First-principles data

Compound & Space group & System & Functional & Remark & Result \\
\hline
hafnium nitride & Fm$\bar{3}$m & under (111)[11$\bar{2}$] shear, all other stress components relaxed & r²SCAN & past the first instability in r2SCAN & shear-induced dilatation at 49% shear strain 20.4 % \\
equiatomic iron-cobalt & Pm$\bar{3}$m & stretched along [110], otherwise unconstrained & GGA-PBEsol & - & relative change in volume ΔV/V$_{0}$ under 1% tensile strain 0.4 %; relative change in volume ΔV/V$_{0}$ under 2.5% tensile strain 1.1 %; relative change in volume ΔV/V$_{0}$ under 5% tensile strain 2.3 %; relative change in volume ΔV/V$_{0}$ under 7.5% tensile strain 3.7 %; relative change in volume ΔV/V$_{0}$ under 10% tensile strain 5.0 %; relative change in volume ΔV/V$_{0}$ under 12.5% tensile strain 6.7 % \\
indium arsenide & F$\bar{4}$3m & isotropic in-plane tensile strain, (100) orientation, out-of-plane lattice spacing optimized & r²SCAN & - & volume strain ε$_{V}$ at 0.8% in-plane biaxial strain 0.7 %; volume strain ε$_{V}$ at 2% in-plane biaxial strain 1.7 %; volume strain ε$_{V}$ at 4% in-plane biaxial strain 3.2 %; volume strain ε$_{V}$ at 6% in-plane biaxial strain 4.5 %; volume strain ε$_{V}$ at 8% in-plane biaxial strain 5.6 %; volume strain ε$_{V}$ at 10% in-plane biaxial strain 6.4 % \\
palladium monosilicide & Pnma & MnP-type, b < a < c, (101)[010] shear, all other stress components relaxed & r²SCAN & - & shear-induced dilatation at 15.8% shear strain 1.7 %; shear-induced dilatation at 17.5% shear strain 2.4 % \\
CdS & F-43m & in tension along [110], other stresses relaxed & r²SCAN & - & relative change in volume ΔV/V$_{0}$ under 1% tensile strain 0.2 %; relative change in volume ΔV/V$_{0}$ under 2.5% tensile strain 0.6 %; relative change in volume ΔV/V$_{0}$ under 5% tensile strain 1.0 %; relative change in volume ΔV/V$_{0}$ under 7.5% tensile strain 1.1 %; relative change in volume ΔV/V$_{0}$ under 10% tensile strain 1.0 %; relative change in volume ΔV/V$_{0}$ under 12.5% tensile strain 0.5 % \\
nickel monoaluminide & Pm$\bar{3}$m & stretched along [221], otherwise unconstrained & r²SCAN & past the first instability in r2SCAN & relative change in volume ΔV/V$_{0}$ under 10% tensile strain 5.6 %; relative change in volume ΔV/V$_{0}$ under 12.5% tensile strain 7.0 %; relative change in volume ΔV/V$_{0}$ under 15% tensile strain 8.3 %; relative change in volume ΔV/V$_{0}$ under 17.5% tensile strain 9.6 %; relative change in volume ΔV/V$_{0}$ under 20% tensile strain 10.7 %; relative change in volume ΔV/V$_{0}$ under 22.5% tensile strain 11.9 % \\
CuPd & Pm$\bar{3}$m & stretched along [111], otherwise unconstrained & r²SCAN & - & relative change in volume ΔV/V$_{0}$ under 1% tensile strain 0.5 %; relative change in volume ΔV/V$_{0}$ under 2.5% tensile strain 1.2 %; relative change in volume ΔV/V$_{0}$ under 5% tensile strain 2.3 %; relative change in volume ΔV/V$_{0}$ under 7.5% tensile strain 3.5 % \\
ruthenium & Fm$\bar{3}$m & relaxed [111] tensile loading at a fixed hydrostatic pressure of 4 GPa, with the pressurized crystal as the stress and strain reference & r²SCAN & past the first instability in r2SCAN & relative change in volume ΔV/V$_{0}$ under 5% tensile strain 3.3 %; relative change in volume ΔV/V$_{0}$ under 7.5% tensile strain 5.0 %; relative change in volume ΔV/V$_{0}$ under 10% tensile strain 6.8 %; relative change in volume ΔV/V$_{0}$ under 12.5% tensile strain 8.5 %; relative change in volume ΔV/V$_{0}$ under 15% tensile strain 10.3 %; relative change in volume ΔV/V$_{0}$ under 17.5% tensile strain 11.9 % \\
dimolybdenum carbide & Pbcn & ζ-Fe$_{2}$N-type structure (a < c < b), uniaxial tension along [010], other stresses relaxed & r²SCAN & past the first instability in r2SCAN & relative change in volume ΔV/V$_{0}$ under 12.5% tensile strain 5.8 %; relative change in volume ΔV/V$_{0}$ under 15% tensile strain 6.9 %; relative change in volume ΔV/V$_{0}$ under 17.5% tensile strain 7.6 %; relative change in volume ΔV/V$_{0}$ under 20% tensile strain 8.3 % \\